Crystal; Space group; System; Functional; Remark; E_ads per O atom (vs. ½ O2, negative = exothermic, ZPE excluded) [eV]
CoSi2; Fm-3m; free-standing 1.24 nm thick (100) film, 9 atomic layers, both faces Si-terminated, with 7.1 O atoms/nm² adsorbed in an ordered layer on the top face; RPBE on rescaled r2SCAN geometries; not checked against measurements; -2.90